formula	symmetry	case	method	remark	result	experimental value
Zn₂C	Fm3̄m, no. 225	-	r2SCAN meta-GGA	-	Voigt–Reuss–Hill shear modulus 84.43 GPa; Young's modulus (Voigt–Reuss–Hill average) 212.4 GPa; elastic modulus C11 313.1 GPa; elastic modulus C12 63.13 GPa; elastic modulus C44 64.63 GPa; Voigt-Reuss-Hill Poisson ratio ν_VRH 0.258	-
PdLaGe₂Si	I4mm, no. 107	-	HSE06 hybrid DFT	-	calculated band gap 0.00 eV	-
MgTiIrZn	F-43m	-	SevenNet-0 (machine-learned potential)	-	ΔH_f -0.48 eV per atom	-
LaLuO₃ (lanthanum lutetium oxide)	P2/m, no. 10	1/1 superlattice	HSE06+BSE	-	n_BSE(589 nm) 2.167	-
YLiMg₂	P4/mmm, no. 123	1/1 superlattice	MACE-MPA-0 (machine-learned potential)	-	ΔH_f -0.06 eV per atom	-
In₃AgSbAsSe₂	Pmm2, no. 25	3/3 superlattice	HSE06 hybrid DFT	-	calculated band gap 0.18 eV	-
InBr	Fm-3m	-	DFT-LDA	-	ΔH_f -0.77 eV per atom	InBr (TlI type, Cmcm): formation enthalpy = -175 kJ/mol
GaCo₂Ge	Fm3̄m, no. 225	-	PET-OMat-S (machine-learned potential)	-	Voigt–Reuss–Hill shear modulus 47.06 GPa; Young's modulus (Voigt–Reuss–Hill average) 128.3 GPa; elastic modulus C11 209.7 GPa; elastic modulus C12 129.2 GPa; elastic modulus C44 52.21 GPa; Voigt-Reuss-Hill Poisson ratio ν_VRH 0.363	-
NiRhMo₂	Pmmn, no. 59	-	r2SCAN meta-GGA	-	a-axis lattice constant 4.353 angstrom; lattice constant b 5.309 angstrom; cell length c 4.759 angstrom; D_calc 10.67 g/cm³; mean distance to the closest neighbouring atom 2.632 angstrom; mean nearest-neighbour (NN) distance of nickel for a coordination number of 12 2.683 angstrom	-
Sn₂Au₅Cu₅	P2, no. 3	1/1 superlattice	HSE06 hybrid DFT	-	DOS within ~0.4 eV of E_F 0.233 states/eV per atom	-
VCoSiGe	Pmm2	1 + 1 superlattice	PET-OMat-S (machine-learned potential)	-	Debye characteristic temperature from elastic data 523.7 K	-
Al₂NbTi	P4/mmm, no. 123	2/2 superlattice	GGA-PBEsol	doubtful	Voigt–Reuss–Hill shear modulus 67.82 GPa; Voigt-Reuss-Hill Poisson ratio ν_VRH 0.287; polycrystalline P-wave velocity 6.718 km/s; transverse sound velocity v_t of the polycrystalline aggregate 3.673 km/s; Debye characteristic temperature from elastic data 483.1 K	-
Mg2La3Ga	Cmmm	-	GGA-PBEsol	-	atomic volume 28.2 A^3/atom	-
SnGeO₄	Cmmm, no. 65	-	GGA-PBEsol	-	ΔH_f -1.74 eV per atom	-
AuPdVTa₅	Pmm2, no. 25	1/1 superlattice	rMS-RPBEl	-	net magnetic moment μ 0.19 μB/atom	-
SnNiBa	C2/m, no. 12	-	GGA-PBEsol	-	DOS within ~0.4 eV of E_F 0.553 states/eV per atom	-
SnMgSb₂	I4̄2d, no. 122	-	SevenNet-0 (machine-learned potential)	-	bulk modulus 41 GPa	-
SnNiLaN	P4/nmm, no. 129	-	HSE06 hybrid DFT	-	DOS within ~0.4 eV of E_F 0.301 states/eV per atom	-
GdZn2SiGe	P4/mmm	1 + 1 superlattice	BEEF-vdW	-	DOS within ~0.4 eV of E_F 0.654 states/eV per atom; DOS spin polarization near E_F -51.68 %; largest local spin magnetic moment μ_spin 6.711 Bohr magnetons	-
CoRu₃Sc₂	R3̄m, no. 166	-	MACE-MPA-0 (machine-learned potential)	-	atomic volume 15.9 A^3/atom	-
NiCoTaSi₃	R3m, no. 160	-	r2SCAN meta-GGA	-	a-axis lattice constant 3.858 angstrom; cell length c 19.39 angstrom; D_calc 7.631 g/cm³; mean distance to the closest neighbouring atom 2.340 angstrom; mean nearest-neighbour (NN) distance of tantalum for a coordination number of 10 2.627 angstrom	-
HfGe2	Cmcm	-	vdW-DF3-opt2	-	DOS within ~0.4 eV of E_F 0.298 states/eV per atom	-
CaCdP	C2/m	-	BLYP+D3(BJ)	-	atomic volume 23.3 A^3/atom	-
SnRhS	P2₁/c, no. 14	-	r2SCAN meta-GGA	-	atomic volume 18.8 A^3/atom	-